First-principles data

r2SCAN run on Ni2B on 6H-SiC(000-1) finished: interfacial energy per unit area (γ_int) = 1.69 J/m^2
r2SCAN run on InBi/GaN(0001) interface finished: interfacial energy per unit area (γ_int) = 1.30 J/m^2
r2SCAN run on YGa2/Ge(110) interface finished: interfacial energy per unit area (γ_int) = 0.32 J/m^2
r2SCAN run on Zr3Au/AlN(000-1) interface finished: interfacial energy per unit area (γ_int) = 1.70 J/m^2
r2SCAN run on OsO2/ZnO(000-1) interface finished: interfacial energy per unit area (γ_int) = 0.72 J/m^2
r2SCAN run on Sc/diamond(111) interface finished: interfacial energy per unit area (γ_int) = 1.37 J/m^2
r2SCAN run on VZn3/β-Ga2O3(100) interface finished: interfacial energy per unit area (γ_int) = 0.63 J/m^2
r2SCAN run on PdH on 3C-SiC(110) finished: interfacial energy per unit area (γ_int) = 0.49 J/m^2
r2SCAN run on ZrNi/InP(100) interface finished: interfacial energy per unit area (γ_int) = -0.71 J/m^2
r2SCAN run on TiSi/diamond(110) interface finished: interfacial energy per unit area (γ_int) = 3.30 J/m^2
r2SCAN run on LaRh3/ZnO(0001) interface finished: interfacial energy per unit area (γ_int) = -2.20 J/m^2
r2SCAN run on V3Sn on SiGe(110) finished: interfacial energy per unit area (γ_int) = 0.15 J/m^2
r2SCAN run on HfN/InGaAs2(001) interface finished: interfacial energy per unit area (γ_int) = 1.29 J/m^2
r2SCAN run on ScAs/AlGaAs2(001) interface finished: interfacial energy per unit area (γ_int) = 0.91 J/m^2
r2SCAN run on WSi2/ZnSe(110) interface finished: interfacial energy per unit area (γ_int) = 2.14 J/m^2
r2SCAN run on NiSi2 on Si(001), with segregated F finished: interfacial energy per unit area (γ_int) = -0.17 J/m^2